Calculated properties

Q: What does r2SCAN give for HfO2 (polar orthorhombic Pca2₁) doped with Sr on 6.25% of the cation sublattice and charge-balanced by vacancies on 3.12% of O sites (uniform cation-plane-crossing switching path through Pbcm (oxygen crosses), (111) film, ε_biax = +2%, one quasirandom Hf30Sr2O62 cell) (remark: the same calculation in r2SCAN+rVV10 missed its lab check; the polar phase is strongly distorted; real films switch at far lower fields)?
A: The intrinsic coercive field from the path's steepest slope (forward) is 19.0 MV/cm and the intrinsic coercive field from the path's steepest slope (backward) is 18.8 MV/cm.

Task: estimate the optB86b-vdW on r2SCAN geometries result for Ga diffusion by exchange with a vacancy in hexagonal Os in No. 194 (substitutional on the Os site, paired with V_Os) (remark: the same calculation in r2SCAN missed its lab check on differences between solutes).
Answer: activation energy of diffusion with equilibrium vacancies 5.73 eV and activation energy of diffusion at a fixed vacancy concentration 2.42 eV

Task: estimate the CCSD(T)//ωB97X-D3(BJ) result for the gas-phase dissociative electron attachment e⁻ + NiCl2(SMe2) → NiCl(SMe2)⁻ + Cl (remark: not checked against measurements; a large triples correction).
Answer: thermochemical threshold energy at 0 K 1.85 eV

Q: What does r2SCAN give for cubic NbC (niobium carbide) in No. 225 ([110] tensile deformation with full transverse and shear relaxation) (remark: not checked against measurements; in r2SCAN an instability sets in before the peak)?
A: The engineering tensile strain at the peak stress is 40 %.

Task: estimate the PBE0-D3(BJ)/SMD//B3LYP-D4 result for the aqueous cleavage of the Si-N bond of Si(SiH3)(NH2)2-NHSiH3 (a cluster model of silicon-rich nitride) by HF with H3O⁺ (explicit solvation by 3 extra waters, 1 molar etchant in preassociated form, associative channel) (remark: this method missed its lab check; the change with temperature is unreliable; probably overstates the barrier, as another protonated group would leave first; ωB97M-V's Si-N barriers are far below those from measured etch rates).
Answer: log10 of the Eyring rate per bond in s⁻¹ (80 °C, 1 mol/L of preassociated etchant) 6.6

Q: What does PBEsol ΔSCF on r2SCAN+rVV10 geometries give for a surface Hf atom (bonded to 6 O and H; 1.0 Å below the adsorbate-free surface's top heavy atom) beside reacted Si2H6 (split into H5Si2 (on Hf and O) and H (on Hf)) on clean monoclinic HfO2(001) surface (θ = 0.95 nm⁻²) (remark: its lab check passed, but had no case like this; the surface is metastable, as it has a lower form; its calibration, in a metal, may not carry over; other products may be lower; less sure for a transition metal in a compound)?
A: The core-level Hf 4f7/2 binding energy (from the vacuum level of the adsorbate-free surface, calibrated to one measured line) is 21.53 eV.

Task: estimate the HSE06 on r2SCAN geometries result for an O atom (bonded to 1 In, 1 Ga and 1 Zn at 1.83 to 2.05 Å) in a-In–Ga–Zn–O with cation ratio In:Ga:Zn = 1:4:1 (undefected host, quenched structure no. 8) (remark: such values missed their lab check; a learned potential made the glass).
Answer: quadrupole coupling C_Q of ¹⁷O 5.13 MHz

Task: estimate the r2SCAN result for Ti substituting for Cu at the coincidence interface of Al-terminated θ-CuAl2(001) with Ti(0001) (one solute atom per 1.08 nm², matched at 3:15 surface cells, rotated by 15°, Ti strained by 0.1% and -3.6%) (remark: not checked against measurements; an idealized interface, with no sites tried inside the Ti; the partner has distorted; the host has moments that may be an artifact; the interface was relaxed in a higher electronic state; the solute relaxes over 1 Å off that site).
Answer: segregation energy from a substitutional site in bulk CuAl2 (negative if bound) (most stable site) -1.32 eV

Q: What does r2SCAN+rVV10 give for a free-standing (011) slab of polar orthorhombic (Pca21) Hf0.5Zr0.5O2 with 8 cation layers (polar axis: c, ordering: alternate Hf and Zr planes, cell area: 37 Å², adsorbed per face: 3 H2O/cell, positive-to-negative face transfer: 1 H⁺/cell) (remark: not checked against measurements)?
A: The change from the bulk in the spacing between cation layers 1 and 2 (counted from the polarization's positive face) is -8.7 %, the change from the bulk in the spacing between cation layers 2 and 3 (counted from the polarization's positive face) is 2.1 %, the change from the bulk in the spacing between cation layers 3 and 4 (counted from the polarization's positive face) is -1.5 %, the change from the bulk in the spacing between cation layers 4 and 5 (counted from the polarization's positive face) is 0.6 %, the change from the bulk in the spacing between cation layers 5 and 6 (counted from the polarization's positive face) is -0.4 % and the change from the bulk in the spacing between cation layers 6 and 7 (counted from the polarization's positive face) is 1.1 %.

Q: What does RPBE//rev-vdW-DF2 give for CH3CH2CH2* → CH3CHCH2* + H*, Al/Cu-terminated θ-CuAl2(101) (remark: not checked against measurements)?
A: The reaction energy (each species adsorbed separately) is 0.89 eV.

Q: What does HSE06 on r2SCAN+rVV10 geometries give for Hf0.5Zr0.5O2 (polar orthorhombic Pca2₁) doped with Mg on 6.25% of the cation sublattice and charge-balanced by vacancies on 3.12% of O sites (biaxially strained (0%) (001) film, single Hf15Zr15Mg2O62 SQS, coherent polarization reversal through the tetragonal structure) (remark: the tetragonal structure is distorted)?
A: The calculated band gap (at the transition state) is 5.63 eV.

Q: What does r2SCAN+rVV10//rev-vdW-DF2 give for the dissociation of adsorbed HCOOH into adsorbed CHOH and O on Ir(211) with 1.6 preadsorbed Cp ligands per nm² (A = 1.82 nm²) (remark: the same calculation in rev-vdW-DF2 missed its lab check on clean surfaces' barriers; any barrier to entering the layer is left out)?
A: The energy of the transition state relative to the gas-phase reactant is -0.59 eV.

Task: estimate the HSE06 ΔSCF on r2SCAN+rVV10 geometries result for a C atom (in CH3AlClO3; bonded to 2 H, O and Al) of the adsorbed product of the step O-AlMeCl* + O3 → O-AlCl(CH2-OOOH)* (earlier: AlMe2Cl monomer binds at O-H and loses Me as CH4) on hydroxylated α-Al2O3(0001) (15.3 bridging OH/nm²) (θ = 0.73 nm⁻²) (remark: not checked against measurements; the product may have lower forms).
Answer: core-level C 1s binding-energy shift (relative to C bonded to 3 H and Al in gaseous AlMe2Cl) -0.97 eV

Task: estimate the RPBE on r2SCAN geometries result for Nb diffusion by exchange with a vacancy in orthorhombic ZrSi2 (zirconium silicide) in No. 63 (on Zr's site, paired with a Zr vacancy, axes c < a < b) (remark: the same calculation in r2SCAN missed its lab check).
Answer: activation energy of diffusion at a fixed vacancy concentration 4.79 eV

Task: estimate the HSE06 result for the Mn-vacancy pair (Mn_Ga–V_N) in wurtzite GaN (most stable geometry for each charge state) (remark: not checked against measurements).
Answer: transition level above valence band (+1/0) 0.85 eV, pressure coefficient of the transition level's height above the valence band (+1/0) 3 meV/GPa and pressure coefficient of the transition level's depth below the conduction band (+1/0) 35 meV/GPa

Q: What does HSE06 on r2SCAN geometries give for the recoil ejection of O from the surface of 2×1 reconstructed Si0.5Ge0.5(100) surface, each dimer atom bearing one H, with O added at a density of 6.5 per square nanometre (O knocked outward at 0° to the surface normal, starting 1.21 Å below the highest atom, 2 O-Si bonds to the substrate, 1.22 nm² supercell at 0 K) (remark: not checked against measurements)?
A: The frozen-atom removal energy (to take neutral O far away with every atom frozen) is 8.84 eV.

Task: estimate the HSE06 result for O vacancy with added F near the amorphous La2O3/amorphous SiO2 interface (a-La2O3 side of interface 1, d = 1.8 Å) (remark: one site in one model; a metastable level; includes a wider rearrangement of the stack; involves a charge at which the stack's own anions bond to each other; an unsure charge correction; this method missed its lab check).
Answer: transition level above valence band of amorphous La2O3 (+3/+2) 1.99 eV

Q: What does r2SCAN-D4/SMD//B3LYP-D4 give for the aqueous cleavage of the Si-N bond of Si(NH2)3-NH2 (a cluster model of silicon nitride) by F⁻ (no further explicit waters, etchant at 1 mol/L, associative path) (remark: this method missed its lab check; the change with temperature is unreliable; with so few waters the barrier may be far off; ωB97M-V's Si-N barriers are far below those from measured etch rates)?
A: The log10 of the Eyring rate per bond in s⁻¹ (80 °C, 1 mol/L of etchant) is -2.1.

Task: estimate the RPBE//r2SCAN+rVV10 result for the ligand transfer F* + AlCl(CH3)2 → CH3* + AlFCl(CH3), which hands CH3 to a top Sc atom (originally bonded to 5 F; already with 2 CH3 in place of as many F) on fivefold site on the (100) surface of ScF3 (cell area 1.62 nm²) (remark: not checked against measurements; other bonds change too; the product has a lower form).
Answer: reaction energy (from the separated reactants to the separated products) 1.81 eV and desorption energy of the gaseous product 0.90 eV

Task: estimate the r2SCAN result for substitutional B in the Σ5 (310) symmetric tilt grain boundary about [001] in diamond-cubic Si (substituting on the most open Si site, charge 0, one solute atom per 0.94 nm²) (remark: not checked against measurements; a carrier is delocalized, so it depends on the cell's size).
Answer: segregation energy from a substitutional site in bulk Si (negative if bound) 0.28 eV

Task: estimate the DD-PBE0 on HSE06 geometries result for a Co dopant on a La site in A-La2O3 (charge +2, spin 3, about Cs symmetry, nucleus: La with 7 O at 2.32 to 2.69 Å, 5.98 Å from the atom with the most spin) (remark: a lower, rearranged state exists).
Answer: net spin on the atom (in its Voronoi cell) 0.013 electrons

Task: estimate the HSE06 on r2SCAN geometries result for an O atom (bonded to 2 In, 1 Ga and 1 Zn at 1.94 to 2.22 Å) in amorphous In-Ga-Zn oxide (In:Ga:Zn = 5:1:6) (defect-free, quenched sample 5) (remark: such values missed their lab check; a learned potential made the glass).
Answer: quadrupole coupling C_Q of ¹⁷O 2.84 MHz

Task: estimate the rev-vdW-DF2 result for the band of the C-H stretch of CH3 bonded to N (the lower in wavenumber of 2 such; 2 modes per cell) at the reacting site after the step SiMe3(NMe2) → SiMe3* + NMe2* on bare rhodium (111) substrate (simulation cell of 1.0 nm²) (remark: such values missed their lab check in r2SCAN+rVV10; the product may have lower forms).
Answer: harmonic wavenumber (intensity-weighted mean) 2768 cm-1

Q: What does HSE06 on r2SCAN geometries give for an In atom (bonded to 5 O; 3.81 Å from the defect) at interstitial H (charge -1; as a hydroxyl; nearest metals In at 2.4 Å, Ga at 2.4 Å, Ga at 2.5 Å, Ga at 2.8 Å and Ga at 3.1 Å) in amorphous In-Ga oxide (In:Ga = 1:1) (remark: such values missed their lab check, which had only other elements; a learned potential made the glass; it may ionize in a larger cell; metals trap two of the electrons, and in HSE06 such forms are almost never as stable as charge +1)?
A: The quadrupole coupling C_Q of ¹¹⁵In is 148 MHz.